| crystal | symmetry | case | theory | remark | result |
|---|---|---|---|---|---|
| InAl2N3 | Cmc21 | gap: HSE06, wavelength: 589, thickness: 500 | r²SCAN with independent particles and HSE06's gap, at 589 nm | - | refractive index at 589 nm, if that lies below the direct gap 2.24; birefringence at 589 nm, if that lies below the direct gap 0.034 |
| orthorhombic Ta3O7F | Cmm2 | - | r²SCANh | - | theoretical band gap 3.75 eV |
| (100) tetragonal DyPt2Si2 surface | P4/nmm | - | r²SCAN | - | work function 4.35 eV |
| (11-20) rhombohedral AlTe surface | R3m | - | r²SCAN+D4 | - | surface energy 0.66 J/m² |
| FeAu4 | I4/m | - | r²SCAN | - | volume 16.7 Å³ per atom |
| monoclinic CuBeGaSe3 | Cm | - | r²SCAN | - | density 5.20 g/cm³; energy above competing phases 27 meV/atom; cohesive energy 3.69 eV/atom |
| orthorhombic PrGaTe2 | Pmc21 | - | HSE | 4f levels left out | theoretical band gap 0.00 eV |
| bcc Ta | - | - | r²SCAN | - | mean ε2 of the transitions between bands from 800 to 2500 nm 5.1; mean absorption of a small sphere in water from 700 to 1350 nm 3.6 μm² per μm³; mean absorption of a small sphere in water from 400 to 700 nm 19.5 μm² per μm³ |
| enargite-type Cu3PS4 | - | - | the Bethe-Salpeter equation for an X-ray absorption spectrum (on r²SCAN's bands) | at one of S's 3 sites | cross-section at the first peak of the S K edge by the Bethe-Salpeter equation 0.24 Mb |
| trigonal La2O2Te | P-3m1 | - | r²SCAN | - | electronic permittivity 5.88; lowest optical vibration at Γ 100 cm⁻¹; highest vibration at Γ, with the longitudinal shift 530 cm⁻¹ |
| (11-20) rhombohedral Sc3Fe7B2 surface | R-3m | - | r²SCAN | - | surface energy 2.44 J/m² |
| orthorhombic Pd2PtAg | Cmmm | - | rev-vdW-DF2 | - | volume 15.5 Å³ per atom |
| tetragonal BaSn2Bi | P4/mmm | - | r²SCAN+rVV10 | - | bulk modulus 43 GPa |
| monoclinic Ni2ZnB | C2/m | - | r²SCAN | - | resistivity at 300 K of a square wire 8 nm wide in r2SCAN, with any correction for spin-orbit coupling 19.5 μΩ cm; Drude lifetime of the electrons at 300 K in r2SCAN, with any correction for spin-orbit coupling 16.2 fs; phonon-limited resistivity at 77 K by Ziman's formula in r2SCAN, with any correction for spin-orbit coupling 1.71 μΩ cm; plasma energy in r2SCAN, with any correction for spin-orbit coupling 4.76 eV; rise of the phonon-limited resistivity with temperature at 300 K 0.394 % per K; ratio of the highest to the lowest resistivity by direction in r2SCAN, with any correction for spin-orbit coupling 2.66 |
| tetragonal Cd3BeO4 | I-42m | - | Boltzmann equation in r²SCAN | - | share of the lattice thermal conductivity that is tunnelling between modes at 300 K by the Boltzmann equation in r2SCAN 2.88 %; ratio of the best direction's lattice thermal conductivity to the worst's at 300 K by the Boltzmann equation in r2SCAN 1.35; lattice thermal conductivity in its worst direction at 300 K by the Boltzmann equation in r2SCAN 5.23 W/(m K); mean width of the phonons, as a share of their frequency, at 300 K by the Boltzmann equation in r2SCAN 1.76 %; mean lattice thermal conductivity in r2SCAN at 300 K 6.5 W/(m K) |
| Ho2Al2Ge3 | C2/m | - | r²SCAN | - | shear modulus 37 GPa; Young's modulus 96 GPa |
| trigonal KVTeO6 | P-31c | - | r²SCAN | without LO-TO splitting | highest zone-center phonon frequency 708 cm⁻¹ |
| NdFe2Ge2 | I4/mmm | - | r²SCAN | - | bulk modulus 107 GPa |
| SiTeS | C2/m | (20-1) surface | r²SCAN | perhaps lowered by a distortion | surface energy 0.04 J/m² |
| orthorhombic La3Mg4Si4 | Immm | - | r²SCAN | - | density 4.02 g/cm³; energy above competing phases 38 meV/atom; cohesive energy 3.92 eV/atom; states at Fermi level 0.36 per eV per atom |
| Zn2PbSiP4 | I-4 | - | HSE | - | lattice thermal conductivity along a at 300 K by the Boltzmann equation in HSE06 19.66 W/(m K); lattice thermal conductivity along b at 300 K by the Boltzmann equation in HSE06 19.66 W/(m K); lattice thermal conductivity along c at 300 K by the Boltzmann equation in HSE06 16.79 W/(m K); free path beyond which half of the heat is carried at 300 K by the Boltzmann equation in HSE06 430.9 nm; mean lattice thermal conductivity with one isotope of each element at 300 K by the Boltzmann equation in HSE06 19.10 W/(m K); share of the heat-carrying phonons' scattering that is by four-phonon collisions at 300 K by the Boltzmann equation in HSE06 8.6 % |
| AgCd2InS4 | Cm | - | ensemble Monte Carlo (on r²SCAN's valleys corrected by HSE06) | - | fall of the electrons' velocity between the field of its maximum and twice that field 27 %; maximum drift velocity of electrons 1.83 10⁷ cm/s; field at which electrons reach 90% of their maximum velocity 37 kV/cm; electron mobility along the field by Monte Carlo 600 cm²/(V s); field at the electrons' peak velocity 51 kV/cm; mean energy of electrons at 100 kV/cm 0.886 eV |
| wurtz-kesterite Li2ZnSnS4 | - | - | r²SCAN | - | lattice thermal conductivity along a at 300 K by the Boltzmann equation in r2SCAN 8.79 W/(m K); lattice thermal conductivity along b at 300 K by the Boltzmann equation in r2SCAN 7.68 W/(m K); lattice thermal conductivity along c at 300 K by the Boltzmann equation in r2SCAN 7.82 W/(m K); free path beyond which half of the heat is carried at 300 K by the Boltzmann equation in r2SCAN 116.4 nm; mean lattice thermal conductivity with one isotope of each element at 300 K by the Boltzmann equation in r2SCAN 8.05 W/(m K); share of the heat-carrying phonons' scattering that is by four-phonon collisions at 300 K by the Boltzmann equation in r2SCAN 10.8 % |
| cubic ZnTe | - | - | r²SCAN with the gap of HSE06, with independent particles | - | highest principal refractive index at 1550 nm 2.75 |
| hexagonal Zr10Sn3Bi3 | P-62m | - | r²SCAN+rVV10 | - | density 8.54 g/cm³; energy above competing phases 7 meV/atom; cohesive energy 5.43 eV/atom; states at Fermi level 0.62 per eV per atom |
| (001) monoclinic W2O3I4 surface | C2/m | - | r²SCAN+rVV10 | - | work function 4.82 eV |
| cubic Ga4As3P | P-43m | - | r²SCAN | - | density 5.03 g/cm³; energy above competing phases 5 meV/atom; cohesive energy 3.39 eV/atom |
| rhombohedral RbAsF6 | R-3 | - | r²SCAN+rVV10 | - | density 3.97 g/cm³; cohesive energy 3.81 eV/atom |
| (101) monoclinic MnFeSi2 surface | P21 | - | r²SCAN | - | work function 4.99 eV |
| tetragonal Dy3BiO4Cl4 | P4mm | - | r²SCAN+rVV10 | - | formation energy -3.03 eV per atom |
| LiMg2Ga | Fm-3m | - | r²SCAN | - | formation energy -0.20 eV per atom |
| tetragonal Y2Ir5P2 | P4/mmm | - | r²SCAN | - | formation energy -0.97 eV per atom |